Calculations on an O<sub>i</sub> center in Zr<sub>6</sub>Si<sub>2</sub>B [P-62m] with r2SCAN yield a binding energy of a single interstitial O atom of 4.40 eV, a volume change on inserting one O atom of 8.3 Å3 and an O-induced change in net cell magnetic moment (one atom added) of 0.00 Bohr magnetons.

With RPBE, we obtain for MgPd<sub>2</sub>In<sub>2</sub>(0001) surface [P-3m1] (slab: large) a RPBE ΔE<sub>ads</sub>(*H) of -0.02 eV, a ΔE_CO* (RPBE) of -0.55 eV and a RPBE adsorption energy of H relative to that of CO of 0.53 eV.

With r2SCAN+U+rVV10, we obtain for Cu<sub>2</sub>InO<sub>4</sub>(112) surface [I4<sub>1</sub>/a] (remark: may be polar) an E<sub>surf</sub> of 1.69 J m⁻².

With r2SCAN, we obtain for BaB<sub>3</sub>N<sub>4</sub>H [Pnma] a ΔE<sub>f</sub> of -1.17 eV per atom.

Calculations on Sr<sub>2</sub>Ag<sub>7</sub>Se<sub>6</sub>(0001) surface [P-31m] (slab: large) with r2SCAN yield a COOH adsorption energy using the regularized-restored SCAN (r²SCAN) functional of -0.56 eV, a HCOO adsorption energy using the regularized-restored SCAN (r²SCAN) functional of 0.33 eV and a COOH adsorption energy minus HCOO adsorption energy with the r2SCAN meta-GGA functional of -0.89 eV.

Calculations on ScNiAl(20-21) surface [P-62m] (no spin) with r2SCAN yield an E<sub>surf</sub> of 1.69 J m⁻².

Calculations on RbGaSe2 [I4/mcm] with HSE06 yield a ΔE<sub>f</sub> of -1.05 eV per atom.

With HSE06, we obtain for ordered Mg<sub>0.5</sub>Zn<sub>0.5</sub>As [Pca2<sub>1</sub>] a computed minimum direct energy gap of 1.07 eV and a computed electronic band gap E<sub>g</sub> with SOC included of 1.04 eV.